First-principles data

compound	case	theory	remark	log₁₀(r(TiN(100))/r(SiO2)), T = 150 °C
TiN(100) (bare) versus OH-terminated a-SiO2 at 4.1 per nm²	initial uptake of bis(tert-butylimido)bis(dimethylamido)molybdenum after the inhibitor butanal (100 Pa; a layer with a one-molecule gap in each cell wherever it stays), precursor at 10 Pa	transition-state theory on r2SCAN+rVV10 (no better than guessing on published processes)	this method missed its lab check on sticking probabilities; first steps on ideal surfaces, not a film's selectivity; one patch of a glass that a learned potential made; the slab has a lower form; this approach missed its lab check on selectivity; uptake on SiO2 may be too high; uptake on TiN(100) is rough	-27.3